Calculated properties

At the r2SCAN level, an In atom (bonded to 4 O; to 5 O without the defect; 2.56 Å from the defect) at an O vacancy (charge 0; the missing O was bonded to 1 In, 1 Ga and 2 Zn; nearest metals Ga at 1.7 Å, Zn at 1.7 Å, In at 2.6 Å, Zn at 2.8 Å and Ga at 3.7 Å) in non-crystalline InGaZnO4 formed by cooling at 3 kelvin per picosecond (remark: such values missed their lab check, which had only other elements; a learned potential made the glass) shows a ¹¹⁵In C_Q of -267 MHz and a quadrupolar asymmetry parameter η_Q of 0.55.